Simulation summary

Calculations on V_O near the interfaces of a Hf$_{0.5}$Zr$_{0.5}$O$_2$/SiO$_2$ bilayer on Si(001) (2.2 Å past interface 1, in the a-SiO$_2$ film covering the top (001) face of Si, site's bonded neighbours: 2 Si) with HISS (remark: one site in one model; one charge is only metastable; not converged with the cell's size; the same calculation in HSE06 missed its lab check) yield an E$_t$ − E$_v$ (+2/+1), Si of -0.75 eV and an E$_t$ − E$_v$ (+1/0), Si of -0.79 eV.

Calculations on V_O near the interfaces of a HfO$_2$/SiO$_2$ bilayer on Si(110) (1.6 Å into the amorphous SiO2 from interface 2, the first interface of SiO2 with HfO2, at a site bonded to 2 Si) with HISS (remark: one site in one model; one charge is only metastable; not converged with the cell's size; the same calculation in HSE06 missed its lab check) yield an E$_t$ − E$_v$ (+2/0), Si of -0.80 eV and an E$_t$ − E$_v$ (+1/0), Si of -2.22 eV.